Computed values

* layer of atomic F on the Al-terminated θ-CuAl2(001) surface, F areal density 5.5 atoms nm⁻²: r²SCAN+rVV10 on rescaled rev-vdW-DF2 geometries (remark: the same calculation in rev-vdW-DF2 missed its lab check on pure metals) mean adsorption energy per F atom (F taken from gaseous HF minus ½ H2, negative if exothermic) -1.95 eV
* a layer of atomic F on the Mo(110) surface, 5.3 F atoms/nm²: rev-vdW-DF2 (remark: this method missed its lab check on pure metals) mean adsorption energy per F atom (F taken from gaseous HF minus ½ H2, negative if exothermic) -1.41 eV
* a layer of atomic F on the Si-terminated tetragonal MoSi2(112) surface, 4.8 F atoms/nm²: r²SCAN+rVV10 on rescaled rev-vdW-DF2 geometries (remark: the same calculation in rev-vdW-DF2 missed its lab check on pure metals) mean adsorption energy per F atom (F taken from gaseous HF minus ½ H2, negative if exothermic) -1.72 eV
* layer of atomic F on the Ni/Si-terminated NiSi(111) surface, axes b < a < c, 5.2 F atoms/nm²: RPBE on rescaled rev-vdW-DF2 geometries (remark: the same calculation in rev-vdW-DF2 missed its lab check on pure metals) mean adsorption energy per F atom (F taken from gaseous HF minus ½ H2, negative if exothermic) -1.38 eV
* a layer of atomic F on the Ru(0001) surface, 10.5 F atoms/nm²: rev-vdW-DF2 (remark: this method missed its lab check on pure metals) mean adsorption energy per F atom (F taken from gaseous HF minus ½ H2, negative if exothermic) -0.29 eV
* layer of atomic F on the Cu(111) surface, F areal density 9.9 atoms nm⁻²: RPBE on rescaled rev-vdW-DF2 geometries (remark: the same calculation in rev-vdW-DF2 missed its lab check on pure metals) mean adsorption energy per F atom (F taken from gaseous HF minus ½ H2, negative if exothermic) 0.17 eV